DFT results

HfCoRu2C in P4/mmm by r2SCAN -> intensity reflection coefficient at 450 nm 53 %, intensity reflection coefficient at 550 nm 49 %, intensity reflection coefficient at 633 nm 48 %, intensity reflection coefficient at 650 nm 48 %